DFT results

1. KAmHfZrO6 in Cm: r2SCAN energy above hull 67 meV/atom, cohesive energy 6.52 eV/atom, density 7.64 g/cm³, formation energy with spin-orbit coupling -3.306 eV/atom